DFT results

Formula	Symmetry	Case	Functional	Remark	Result
the gas-phase dissociative electron attachment e⁻ + 1-C6H12 → CH2CHCH2CH2CH2 + CH3⁻	-	parent molecule: 1-hexene	r2SCAN-D4//ωB97X-D3(BJ)	not checked against measurements	0 K thermochemical limit for the reaction 3.52 eV
ferroelectric LiTaO3	R3c	Al on Ta's site	DD-RSH-CAM	a charge may not be stable	ε(3+/2+) − E_v 1.97 eV; E_c − ε(3+/2+) 4.65 eV; ε(2+/+) − E_v 2.10 eV; E_c − ε(2+/+) 4.52 eV
gas-phase dissociative ionization e⁻ + LaCl2(NMe2) → LaCl2⁺ + NMe2 + 2 e⁻	-	-	r2SCAN-D4//ωB97X-D3(BJ)	not checked against measurements	0 K thermochemical limit for the reaction 9.41 eV
Ta/N co-substituted TiO2 (α-PbO2 type, 16 f.u., 1 Ta replacing Ti and 1 N replacing O)	-	lowest-energy config. found, stress σ = 0	PBEsol	the same calculation in r2SCAN+rVV10 missed its lab check; these methods wrongly put other TiO2 phases below rutile; the α-PbO2-type cell's phonons weren't tested	relative energy (rutile = 0) -22.0 meV per formula unit
c-[CCCHCHCH]* → CCHCHCHC* on Mo(110)	-	-	r2SCAN+rVV10//rev-vdW-DF2	the same calculation in rev-vdW-DF2 missed its lab check	barrier height from the adsorbed reactant to the transition state 0.81 eV
(100) face of β-ZrF4	-	reaction Zr* + 4 F* + 4 SiCl4(g) → Zr vacancy + ZrCl4(g) + 4 SiFCl3(g) at a top Zr atom (originally bonded to 6 F), 1.54 nm² supercell	rev-vdW-DF2//r2SCAN+rVV10	r2SCAN+rVV10 missed its lab check on which materials etch	overall reaction energy, normalised to the number of atoms removed 1.53 eV
bare W(110)	-	reaction HfCp(NMe2)3 → Hf(C5H5)(NMe2)2* + NMe2* (HfCp(NMe2)3 = (cyclopentadienyl)tris(dimethylamido)hafnium) at a full inhibitor layer of 1-hexyne (bound by BuCCH → C6H9* + ½ H2; 5.4 per nm²), 1.48 nm² cell, gas at 10 Pa	transition-state theory on r2SCAN+rVV10	not checked against measurements; from a constrained structure, not a true saddle; with estimated vibrations	log10 of the frequency factor for reaction of the adsorbed molecule in s⁻¹ at 250 °C 8.2; log10(k/s⁻¹) from the adsorbed state at 250 °C -86.7
a 5-layer stack of MoS2 in AbA BcB AbA BaB CbC stacking	-	sites lettered from the bottom, anions in capitals	rev-vdW-DF2	not checked against measurements	valence band edge referenced to the upper vacuum level -5.449 eV; conduction-band minimum (CBM) measured from the upper-surface vacuum level -4.518 eV
gas-phase reaction Si2H6 + H2O → SiH2(SiH3)(OH) + H2	-	-	transition-state theory on r2SCAN-D4//PBE0-D3(BJ)	not checked against measurements; the barrier from the reactants' complex may be much higher	log10(k′/s⁻¹), with k′ the pseudo-first-order rate constant at 100 Pa co-reactant and 200 °C -11.8; log10(k′/s⁻¹), with k′ the pseudo-first-order rate constant at 100 Pa co-reactant and 300 °C -9.1; log10(k′/s⁻¹), with k′ the pseudo-first-order rate constant at 100 Pa co-reactant and 400 °C -7.3
reaction RuOCl(g) + e⁻ → RuO⁺(g) + Cl⁻(g) + e⁻	-	-	PBE0-D3(BJ)//ωB97X-D3(BJ)	not checked against measurements; a ground state's spin is unsure	0 K thermochemical limit for the reaction 8.89 eV
Mo at the (10-11)[1-210] symmetric tilt grain boundary in hcp Ru	-	one solute atom per 0.66 nm²	RPBE	the same calculation in r2SCAN missed its lab check	E_seg,min (from a bulk Ru substitutional site, negative if bound) -0.21 eV
m-ZrO2	-	Cu_Zr center, charge +1, spin 1, about C1 symmetry, nucleus: O with 1 Cu at 1.80 Å and 2 Zr at 2.10 to 2.23 Å, 2.6 Å from the atom with the most spin	HSE06	a lower, rearranged state exists	isotropic hyperfine interaction with the oxygen-17 nucleus -2.52 MHz; axial component of the ¹⁷O hyperfine tensor, (A∥ − A_iso)/2 -3.89 MHz; C_Q(¹⁷O) -7.96 MHz; quadrupolar asymmetry parameter η_Q 0.17; N↑ − N↓ in the atom's Voronoi cell 0.038 electrons; l = 0 projected spin population in the atom's PAW sphere 0.001 electrons
Si DB (back bonds: 2 Si, 1 O) + F near the Al2O3/Si(001) interface	-	0.6 Å from the bottom Al2O3/Si(001) interface (interface 2), on the Si side	HISS	one site in one model; shallow levels aren't counted; a lower structure may be missing	stable defect charge state q from VBM to CBM of Si 0.00 e
O interstitial in amorphous In-Ga-Zn-O (In:Ga:Zn = 3:1:2)	-	mean over sites, E_F = E_CBM, vs. ½O2	HISS	a learned potential made the glass; not checked against measurements, and a related check on crystals missed	E_form, charge state 0 0.82 eV; E_form, charge state -2 -1.42 eV
gas-phase reaction Hf(CH3O)3Cp + HOSiH2OSiH2OH → Hf(OSiH2OSiH2OH)(CH3O)3 + CpH	-	path: direct proton transfer from the second OH; second reactant: a molecular model of a pair of neighbouring silanols; surface modeled: silica	PBE0-D3(BJ)//ωB97X-D3(BJ)	not checked against measurements	H(TS) − ΣH(isolated starting reactants) at 298 K for step 1 of 2 on the singlet path -12.0 kJ/mol
clean TiN(100)	-	reaction [C6H6N]* + Mo(NtBu)2(NMe2)2 → NMe2* + [C6H6N]Mo(NtBu)2(NMe2) (Mo(NtBu)2(NMe2)2 = bis(tert-butylimido)bis(dimethylamido)molybdenum) at a full inhibitor layer of aniline (bound by aniline → C6H6N* + ½ H2; 4.5 per nm²), in-plane cell area 1.78 nm², pressure of the gas 10 Pa	transition-state theory on optB88-vdW//r2SCAN+rVV10	not checked against measurements; from a constrained structure, not a true saddle; its electronic state is in doubt; with estimated vibrations	log10(k/s⁻¹) from the adsorbed state at 250 °C -49.4